First-principles data

Crystal  Symmetry  System  Theory  Energy relative to the unstrained cell [meV/atom]  Mean in-plane stress, positive in tension [GPa]
indium scandium nitride InSc4N5  I4/m  under biaxial strain of +0.75% in the (001) plane  PET-OMat-S (machine-learned potential)  1.469  2.617
PbSiGe2  Pmm2  under biaxial strain of +1.5% in the (001) plane  HSE06  3.841  1.547